Simulation summary

Formula	System	Theory	Remark	Bulk energy difference ΔE (equally strained parent crystal minus unstrained monoclinic P21/c) [meV per cation]
freestanding (101)-oriented HfO$_2$ thin film 8 cation layers thick, cut from the ferroelectric orthorhombic Pca2_1 phase	polar axis: c, biaxial strain: -1.5%, adsorbates: none	r2SCAN+rVV10	not checked against measurements	65.0